DFT results

We ran HSE06@PBE on a freestanding sheet of Bi2Se2Te (ε_biax = +2% in plane) and found that its conduction band minimum below the vacuum level is 4.90 eV.
We ran DFT (LDA) on a freestanding sheet of molybdenum(IV) selenide (uniaxial strain of +2.4% in the sheet plane, transverse to the shortest primitive vector, no Poisson relaxation) and found that its conduction band minimum below the vacuum level is 3.95 eV.
When a freestanding sheet of CaH2O2 is calculated with HSE06@PBE, the conduction band minimum below the vacuum level is 0.99 eV.
We ran DFT-PBEsol on a sheet of CuTe2I and found that its conduction band minimum below the vacuum level is 4.17 eV.
We ran r2SCAN+SOC on a freestanding sheet of germanium(IV) fluoride and found that its conduction band minimum below the vacuum level is 5.54 eV.
We ran PW91 on a freestanding sheet of MoS2Se6W3 (ε_biax = +1% in plane) (remark: doubtful) and found that its conduction band minimum below the vacuum level is 4.00 eV.
We ran DFT-HSE06 on a freestanding sheet of cobalt dibromide and found that its conduction band minimum below the vacuum level is 3.82 eV.
When a freestanding sheet of tin(IV) sulfide is calculated with rev-vdW-DF2, the conduction band minimum below the vacuum level is 5.61 eV.